Calculated properties

With DFT (LDA), we obtain for hexagonal AlB₅N₅As (P6̄m2) an electron band mass of 0.11 m0.
Calculations on LuBiC3N6 (R3) (-1% biaxial strain in the (0001) plane) with DFT-PBEsol yield an electron band mass of 1.15 m0.
Calculations on orthorhombic ZrSi₃C₄ (Amm2) with revTPSS yield an electron band mass of 0.44 m0.
With vdW-DF-cx, we obtain for trigonal Sr₂SH₂ (P3̄m1) an electron band mass of 0.56 m0.